compound, space group, theory, lowest optical phonon frequency at Γ (imaginary shown as negative) [1/cm], average high-frequency dielectric constant, mean long-wavelength refractive index
ordered CaS₀.₈Se₀.₂, C2/m, DFT-PBEsol, 103.2, 5.343, 2.312